First-principles data

Compound & Space group & Theory & High-frequency dielectric constant & n & Birefringence & Below-gap reflectance & Electronic polarizability αe [Å³ per formula unit] \\
\hline
SrC2O4·H2O & P-1 & HSE06 & 2.31 & 1.52 & 0.156 & 0.043 & 8.92 \\